Task: estimate the SOGGA result for NaCa2AsO (space group P4/mmm, no. 123) (remark: doubtful).
Answer: ⟨ε∞⟩ 8.630 and direction-averaged n(0) 2.938